Simulation summary

SiH4 adsorbate on a clean amorphous HfO2 substrate, coverage 0.84 per nm², reacted: split into SiH3 (on O) and H (on Hf), 1 Si-H bond opened / RPBE-D3//r2SCAN+rVV10 (remark: not checked against measurements; one small patch, and a learned potential made the glass; other products may be lower) / E_ads for reactive adsorption from the gas phase (negative if exothermic) -1.00 eV
O_i in a-In-Ga-Zn-O (In:Ga:Zn = 2:1:2), at a site where it rests at charge 0 as a peroxide ion, with O bonded to Zn at 1.99 Å, Zn at 2.05 Å, and O bonded to Ga at 2.10 Å, In at 2.24 Å, Zn at 2.25 Å / DD-PBE0 (remark: a learned potential made the glass; not checked against measurements, and a related check on crystals missed; one site in one model) / E_CBM - E(0/2-) 1.05 eV / E(0/2-) - E_VBM 2.02 eV
bare Si0.5Ge0.5(100), with buckled dimers (p(2×2)), reaction Ge2H6 → GeH2(GeH3)* + H*, 1.22 nm² cell, gas at 10 Pa / transition-state theory on HSE06-D3(BJ)//r2SCAN+rVV10 (remark: r2SCAN+rVV10 missed its lab check on sticking probabilities; a lower path may exist; one random arrangement of the alloy) / activation energy for reaction out of the adsorbed state from the Arrhenius equation at 250 °C 0.30 eV / log10(k/s⁻¹) from the adsorbed state at 250 °C 8.8 / log10(k_rev/s⁻¹) at 250 °C -3.6 / log10 of the forward turnover frequency in s⁻¹ at 250 °C, neglecting the reverse reaction 4.2
clean Cu(111), ordered monolayer of the phosphonic acid C11H23O3P (R-PO(OH)2 → RPO3H* + ½ H2, R = undec-10-enyl), 3.64 molecules per square nanometre, with 1 in the computational cell / r2SCAN+rVV10 on rev-vdW-DF2 geometries (remark: this kind of calculation missed its lab check; such changes were mostly too negative) / work function difference (coated minus uncoated) -0.77 eV
clean Ru(0001), reaction Ru(EtCp)2 → C14H17Ru* + H* (by C-H scission; Ru(EtCp)2 = bis(ethylcyclopentadienyl)ruthenium) at a full inhibitor layer of methoxytrimethylsilane (bound by SiMe3(OMe) → SiC4H11O* + ½ H2; 2.5 per nm²), cell footprint 1.57 nm² / r2SCAN+rVV10 (remark: not checked against measurements) / final-state energy with products adsorbed, relative to reactants at infinite separation -0.41 eV
clean Mo(110), reaction AlEt3 → AlEt2* + Et* (AlEt3 = triethylaluminium) at a full inhibitor layer of (dimethylamino)trimethylsilane (bound by SiMe3(NMe2) → SiC5H14N* + ½ H2; 2.0 per nm²), 1.54 nm² slab cell, gas phase at 10 Pa / transition-state theory on rev-vdW-DF2//r2SCAN+rVV10 (remark: not checked against measurements; the inhibitors move aside, over an unknown barrier; with estimated vibrations) / log10 of the net rate per site in s⁻¹ at 150 °C, ignoring competing reactions 4.4 / log10 of the net rate per site in s⁻¹ at 250 °C, ignoring competing reactions 3.3 / log10 of the net rate per site in s⁻¹ at 350 °C, ignoring competing reactions 0.4
a-InGaZnO4 obtained at a quenching rate of 3 K ps⁻¹, In atom (bonded to 5 O at 2.06 to 2.51 Å), pristine, quenched model 3 / r2SCAN with semicore states (remark: such values missed their lab check, which had only other elements; a learned potential made the glass) / ¹¹⁵In NMR quadrupolar coupling parameter C_Q 201 MHz
gas-phase dissociation BEtCl2⁺ → BEtCl + Cl⁺ / ωB97M-V//ωB97X-D3(BJ) (remark: not checked against measurements) / dissociation energy at 0 K 7.98 eV
an interstitial N2 molecule in amorphous In-Ga-Zn oxide (In:Ga:Zn = 1:1:4), at a site beside a void where it rests at charge 0 as an N2 molecule, with N bonded to Zn at 2.44 Å, and N bonded to no metal, Fermi level at the conduction band minimum, against N2 gas / DFT (r2SCAN) (remark: a learned potential made the glass; not checked against measurements; without dispersion; one site in one model) / defect formation energy E^f[X^q] for q = 0 0.78 eV
homogeneous gas reaction in which RhH(CO)3 oxidatively adds H2O to afford RhH2(OH)(CO)3 / r2SCAN-D4//ωB97X-D3(BJ) (remark: the same calculation in ωB97M-V missed its lab check on activation energies) / Δ‡H at 298 K (singlet PES, referenced to separated reactants) 133.0 kJ mol⁻¹
fragmentation of gaseous GeCl(NH2)⁺ to Ge(NH2)⁺ and a neutral Cl atom / ωB97M-V//ωB97X-D3(BJ) (remark: not checked against measurements) / dissociation energy at 0 K 1.44 eV
HfF4(100) slab with one more HfF4 unit, reaction Hf* + 4 F* + 4 Sn(acac)2(g) → Hf(acac)4(g) + 4 SnF(acac)(g) at the added Hf atom (originally bonded to 6 F), simulation cell with a 1.52 nm² cross-section parallel to the surface / r2SCAN+rVV10 (remark: this method missed its lab check on which materials etch) / overall energy of reaction per atom etched 1.16 eV